Calculated properties

crystal  space group  system  functional  remark  result
TaNb4N5  Amm2  Zr substituting for Nb (site 1 of 4), 25% Zr  GGA-PBEsol  -  cell length a 2.863 angstrom; b lattice parameter 2.964 angstrom; unit cell dimension c 25.69 angstrom; average distance from the dopant site to its 6 nearest neighbors 2.280 angstrom; volumetric strain based on volume per atom 2.365 %
Cr2AlAs  P2_1, monoclinic  -  SevenNet-l3i5 (machine-learned potential)  -  V/N 13.7 Å3/atom
Sc3InN4  R-3m, rhombohedral  point defect V_{N}^× (next to 3 In and 3 Sc), 32 atoms per supercell, pure elements as reference  GGA-PBE  doubtful: it includes the strain energy of another functional's geometry  defect formation enthalpy ΔH_f 2.23 eV
GaAlSb2  R3m  (11-20) surface, 8.7 Å film  HSE06@PBE  -  theoretical bandgap energy 1.14 eV